Computed values

* rocksalt cadmium(II) oxide: vdW-DF3-opt2 average DOS within approximately ±0.4 eV of the Fermi level 0.308 states/eV per atom